Computed values

compound  space group  case  method  remark  result
CuAu-ordered Ga$_{0.5}$Al$_{0.5}$As  -  W$_\text{Ga}$, alloy with ordered site occupancies  r²SCAN with HSE06 band edges  such peaks were too low in GaN  emission peak if radiative (hole capture at charge 0) 1.06 eV
SiF$_2$(CH$_3$)$_2$(ads) → SiF(CH$_3$)$_2$(ads) + F(ads) on the Ru(0001) surface  -  -  rev-vdW-DF2  DFT didn't follow the whole path  Si-F distance in the transition state (breaking bond) 2.07 Å; magnitude of the transition state's imaginary frequency (rigid slab) 147 cm-1; net Bader charge on the adsorbate in the transition state -0.43 e; zero-point correction to the forward barrier -0.05 eV
amorphous In-Ga-Zn oxide (In:Ga:Zn = 4:1:1)  -  In atom (bonded to 5 O; 3.19 Å from the defect) at interstitial H (charge -1; as H on metal; nearest metals In at 1.8 Å, In at 2.0 Å, In at 2.4 Å, In at 3.2 Å and In at 3.6 Å)  LAK on r²SCAN geometries  such values missed their lab check, which had only other elements; a learned potential made the glass; the structure isn't a minimum in HSE06; usually not the lowest form at this charge; includes a lasting rearrangement of the glass  quadrupole coupling C_Q of ¹¹⁵In 231 MHz
amorphous ternary oxide containing indium and gallium in a mole ratio of 3 to 1  -  In atom (bonded to 5 O; 3.53 Å from the defect) at interstitial H (charge +1; as a hydroxyl; nearest metals In at 2.8 Å, Ga at 2.9 Å, In at 2.9 Å, In at 3.1 Å and In at 3.1 Å)  DFT (r2SCAN)  such values missed their lab check, which had only other elements; a learned potential made the glass; includes a lasting rearrangement of the glass  quadrupole coupling C_Q of ¹¹⁵In 100 MHz; field-gradient asymmetry η 0.54
InGaZnO4  P2/m  Al on Zn's site next to a vacancy of In, Ga and Zn ordered in rows, charge -1, spin 1/2, on the In site with 6 O at a mean 2.19 Å, about Cs symmetry, nucleus: Ga with 5 O at 1.87 to 2.17 Å, 3.7 Å from the atom with the most spin, mean of 2 alike  r²SCAN on HSE06 geometries  the isotropic part lacks core polarization; in a test radical the isotropic part was over 25% off the all-electron value  isotropic ⁶⁹Ga hyperfine coupling a -6.37 MHz; axial ⁶⁹Ga hyperfine coupling b (A∥ = a + 2b) 0.33 MHz
amorphous SiO$_2$ surface bearing 4.1 OH groups per nm²  -  reaction O-H* + Hf(OiPr)4 → O-Hf(OiPr)3* + iPrOH (Hf(OiPr)4 = tetraisopropoxohafnium) at a full inhibitor layer of (dimethylamino)trimethylsilane (bound by SiMe3(NMe2) + H* → SiC3H9* + C2H7N; 2.8 per nm²), less one molecule per cell,, surface cell area 1.45 nm²  r²SCAN+rVV10  not checked against measurements; one patch of a glass that a learned potential made; the slab has a lower form  reaction energy (from the separated reactants to the adsorbed products) -1.46 eV; reaction energy (from the separated reactants to the separated products) -0.42 eV
gas-phase reaction Si(CH3)2(N(CH3)2)2 + Si(OCH3)(OSiH3)3 → Si(CH3)2(N(CH3)2)(OSi(OSiH3)3) + N(CH3)3  -  second reactant: a molecular model of a methoxy group; surface modeled: silica  PW6B95-D3(BJ)//ωB97X-D3(BJ)  not checked against measurements  reaction enthalpy at 298 K -125.2 kJ/mol
wurtzite gallium(III) nitride  P6$_3$mc  Mn$_\text{Ga}$, ground-state structure at each charge state q  DD-r²SCAN  not checked against measurements  lowest principal value of the elastic dipole (positive if it expands the crystal) (charge +1, Fermi level at the valence band top) -4.3 eV; middle principal value of the elastic dipole (positive if it expands the crystal) (charge +1, Fermi level at the valence band top) -0.5 eV; highest principal value of the elastic dipole (positive if it expands the crystal) (charge +1, Fermi level at the valence band top) 4.8 eV
elementary step cyclo[C(CHCH$_2$)CHCHCHCH]* + O* -> cyclo[C(CHCH)CHCHCHCH]* + OH* on the Ni(111) surface  -  -  harmonic transition-state theory on rev-vdW-DF2  this method missed its lab check on barriers  log10 of the forward rate constant in s⁻¹ (200 °C, per site at unit coverages) 1.4; log10 of the forward rate constant in s⁻¹ (300 °C, per site at unit coverages) 3.5; log10 of the forward rate constant in s⁻¹ (400 °C, per site at unit coverages) 4.9; log10 of the backward rate constant in s⁻¹ (300 °C, per site at unit coverages) 5.1
tantalum nitride (Ta$_4$N$_5$)  I4/m  Si$_\text{N}$, lowest-energy inequivalent site, rich limits bounded by the elemental phases or spontaneous vacancy formation, competing compounds not considered  DFT (r2SCAN)  not checked against measurements  solution energy (Ta-rich, Si from bulk Si) 2.83 eV; solution energy (N-rich, Si from bulk Si) 4.40 eV
4H-silicon carbide  P6$_3$mc  In$_\text{Si}$, 4H structure, h site of the Si sublattice, defect charge -1, 1 × 10^20 defects per cm³, scattering by free carriers omitted  PBEsol (partly with r²SCAN force constants) + T-matrix and Boltzmann transport  the same calculation in r2SCAN missed its lab check on dopants that give free carriers; from a small supercell, whose images affect the defect strongly  mean phonon-defect scattering rate from the mass change alone (2 THz) 1.0 ns⁻¹; mean phonon-defect scattering rate from the mass change alone (3 THz) 8.3 ns⁻¹; mean phonon-defect scattering rate from the mass change alone (4 THz) 63 ns⁻¹; mean phonon-defect scattering rate from the mass change alone (6 THz) 260 ns⁻¹; mean phonon-defect scattering rate from the mass change alone (8 THz) 71 ns⁻¹; mean phonon-defect scattering rate from the mass change alone (12 THz) 62 ns⁻¹
grain boundary diffusion of Te along the Σ5 (310)[001] symmetric tilt grain boundary in fcc Ag  -  -  RPBE  the same calculation in r2SCAN missed its lab check  energy of the substitutional Te above the most stable state of Te there 0.00 eV; energy of the pair of substitutional Te and a vacancy on Ag sites above the most stable state of Te there 0.17 eV; energy of the Te interstitial or interstitialcy above the most stable state of Te there 0.25 eV
a-HfF$_4$  -  reaction Hf(Me2amd)* + 3 F* → Hf vacancy + HfF3(Me2amd)(g) (Me2amd = N,N'-dimethylacetamidinate) at a top Hf atom (originally bonded to 6 F), 1.39 nm² supercell  RPBE//r²SCAN+rVV10  not checked against measurements; one site of one small amorphous model  desorption energy of the etch product 0.82 eV
amorphous In-Ga-Zn oxide (In:Ga:Zn = 1:1:4)  -  In atom (neighbours O at 2.02, 2.05 and 2.07 Å; nearest metal Zn at 3.10 Å; 1.91 Å from the defect) with the most spin in its sphere at an O vacancy (charge +1; the missing O was bonded to 1 In and 2 Zn; nearest metals Zn at 1.8 Å, In at 1.9 Å, Zn at 1.9 Å, Zn at 2.9 Å and In at 3.0 Å)  LAK on r²SCAN geometries  a learned potential made the glass; this form is never the stable one in HSE06  net s spin on the atom (in its PAW sphere) 0.040 electrons; net p spin on the atom (in its PAW sphere) 0.065 electrons; net d spin on the atom (in its PAW sphere) 0.008 electrons
gas-phase dissociative ionization e⁻ + HfCl3(StBu) → HfCl3⁺ + StBu + 2 e⁻  -  -  PBE0-D3(BJ)//ωB97X-D3(BJ)  not checked against measurements  thermochemical threshold energy at 0 K 11.68 eV
Σ57 [1$\bar{1}$0](227) symmetric tilt GB in body-centered cubic tungsten  -  -  DFT-PBEsol  not checked against measurements  work of separation 5.48 J/m²
a 4-layer stack of H-MoTe2 in AbA BcB AbA BcB stacking  -  sites lettered from the bottom, anions in capitals  HSE06 on r²SCAN+rVV10 geometries  not checked against measurements  valence band maximum relative to the vacuum above (at Γ) -5.179 eV; share of the valence band maximum on layer 1 from the bottom 11 %; share of the valence band maximum on layer 2 from the bottom 44 %; share of the valence band maximum on layer 3 from the bottom 36 %; share of the valence band maximum on layer 4 from the bottom 8 %; conduction band minimum relative to the vacuum above (at 0.60 of the way from Γ to K) -3.809 eV
gaseous RhCl(CO)  -  name: carbonylchlororhodium  ωB97M-V without VV10//ωB97X-D3(BJ)  a ground state's spin is unsure  dipole moment 4.21 D
AlCl3F on Al-terminated Al3Ta(110)  -  -  optB88-vdW//rev-vdW-DF2  the same calculation in rev-vdW-DF2 missed its lab check  formation energy (against Al(s), HCl(g), HF(g) and H2(g)) -7.52 eV
gas-phase dissociative electron attachment e⁻ + FeCp → Fe⁻ + Cp  -  -  B2GP-PLYP-D3(BJ)//ωB97X-D3(BJ)  not checked against measurements; a ground state's spin is unsure  thermochemical threshold energy at 0 K 2.39 eV
metallic rhodium  Fm$\bar{3}$m  isolated 0.67 nm thick (110) slab, 5-layer slab at 300 K, current in the [001] direction  RPBE on rescaled r²SCAN geometries  not checked against measurements; functionals differ widely on its moments  ballistic conductance per width 13.7 G₀/nm; ballistic conductance per cross-sectional area 1.55 ×10¹⁵ S/m²; ratio to the bulk's ballistic conductance per area 0.667; ratio to the bulk's conductivity (at the same constant relaxation time) 0.389; share of the ballistic conductance in the majority spin channel 50 %
single nickel adatom on the clean tantalum-terminated (0001) surface of θ-TaN  -  -  transition-state theory on RPBE with rev-vdW-DF2's prefactor  the same calculation in r2SCAN+rVV10 missed its lab check on barriers  rate per path of hopping in the easiest direction (25 °C) 1.9e+07 s⁻¹; rate per path of hopping in the easiest direction (100 °C) 2.1e+08 s⁻¹; rate per path of hopping in the easiest direction (250 °C) 3.2e+09 s⁻¹; rate per path of hopping in the easiest direction (400 °C) 1.5e+10 s⁻¹
Ca vacancy on the Ca/Si-terminated (001) surface of CrB-type CaSi  -  bulk-terminated surface  r²SCAN + transition-state theory with r²SCAN vibrations  this method missed its lab check on pure metals' adatoms; its lowest form is Si vacancy plus Si on Ca's site; may not be converged with the cell's size; this ideal face wouldn't be stable in equilibrium; uses lower magnetic states in which it wasn't relaxed  log10 of the surface mass-transport diffusivity δD in cm³/s at 100 °C (along [100], stoichiometric crystal) -46.5; log10 of the surface mass-transport diffusivity δD in cm³/s at 300 °C (along [100], stoichiometric crystal) -33.5; log10 of the surface mass-transport diffusivity δD in cm³/s at 400 °C (along [100], stoichiometric crystal) -29.9
Cu  Fm-3m  I migration by the interstitial mechanism, at rest I takes a site of Cu and pushes that atom out, under 1 bar of I2, as if the solution stayed dilute and no compound formed  r²SCAN+rVV10 + harmonic transition-state theory on rescaled r²SCAN geometries and vibrations  not checked against measurements; the small cell strains the interstitial, raising its energy; the small cell strains the saddle, raising its energy  log10 of the permeability in atoms/(m s) (100 °C) -82.0; log10 of the permeability in atoms/(m s) (400 °C) -37.4; log10 of the permeability in atoms/(m s) (800 °C) -16.7